First-principles data

According to HSE06, O on N's site next to O on N's site in wurtzite AlN (space group P63mc) (charge -1, spin 1/2, about C1 symmetry, nucleus: Al with 1 O at 1.91 Å and 3 N at 1.93 to 1.98 Å, with the most spin) (remark: this charge is never the stable one) has an aluminum-27 nuclear quadrupole coupling eQV_zz/h of -2.67 MHz, an EFG asymmetry parameter η of 0.43, a Voronoi atomic spin population ρ of 0.188 electrons, a PAW-sphere s spin population of the atom of 0.022 electrons, a Np↑ − Np↓ in the atom's PAW sphere of 0.034 electrons and an integrated d spin density inside the atomic PAW sphere of 0.011 electrons.

According to HSE06, an osmium substitutional on aluminum in α-aluminium oxide (charge +2, spin 3/2, about C3 symmetry, nucleus: Al with 6 O at 1.84 to 1.96 Å, 3.33 Å from the atom with the most spin, mean of 3 alike) has an aluminum-27 nuclear quadrupole coupling eQV_zz/h of -2.10 MHz, an EFG asymmetry parameter η of 0.41, a Voronoi atomic spin population ρ of 0.005 electrons, a PAW-sphere s spin population of the atom of 0.001 electrons, a Np↑ − Np↓ in the atom's PAW sphere of 0.002 electrons and an integrated d spin density inside the atomic PAW sphere of 0.002 electrons.